DFT results

Within HSE06, a fluorine–vacancy defect pair (F_N–v_Ga) in GaN (gallium nitride) (charge +1, spin 1, about Cs symmetry, nucleus: Ga with 4 N at 1.93 to 1.95 Å, 1.93 Å from the atom with the most spin, mean of 2 alike) (remark: the ground state is unsure) is found to have a quadrupole coupling eQVzz/h of ⁶⁹Ga of 11.5 MHz, a field-gradient asymmetry η of 0.14, a net spin on the atom (in its Voronoi cell) of -0.006 electrons, a net s spin on the atom (in its PAW sphere) of -0.006 electrons, a net p spin on the atom (in its PAW sphere) of -0.011 electrons and a net d spin on the atom (in its PAW sphere) of 0.009 electrons.